compound & space group & system & functional & remark & surface energy [J m⁻²] \\
\hline
Mg$_{2}$WMoN$_{4}$ (001) surface & Pbcm, No. 57 & - & r2SCAN & - & 2.7 \\
CrVS$_{3}$ (10$\bar{1}$) surface & P2$_{1}$/m, No. 11 & - & r2SCAN & - & 0.4 \\
Sr$_{5}$CaCu$_{12}$Si$_{6}$Se$_{24}$ (100) surface & C2, No. 5 & - & r2SCAN & - & 0.7 \\
PtGeO4 & Cmmm & (310) surface & r2SCAN & - & 1.6 \\
YZr$_{2}$O$_{5}$Cl (100) surface & P2$_{1}$/c, No. 14 & - & PBEsol & - & 0.1 \\
w-AlN (21$\bar{3}$0) surface & - & - & r2SCAN & - & 2.5 \\
Hf$_{2}$W$_{3}$Al (01$\bar{1}$2) surface & R$\bar{3}$m, No. 166 & - & r2SCAN & - & 2.6 \\
Ag$_{8}$NbP$_{7}$N$_{16}$ (101) surface & C2, No. 5 & - & r2SCAN & may be polar & 1.4 \\
Tl4Hf3O12 & P-1 & (001) surface & r2SCAN & - & 0.9 \\
Zr2InC MAX phase & P63/mmc & (10-11) surface & PBEsol & - & 2.0 \\
Zr3Pd4P3 & Pnma & (001) surface & r2SCAN & - & 1.8 \\
ordered Hg$_{0.125}$Cd$_{0.875}$Te (210) surface & F$\bar{4}$3m, No. 216 & - & r2SCAN+rVV10 & - & 0.5 \\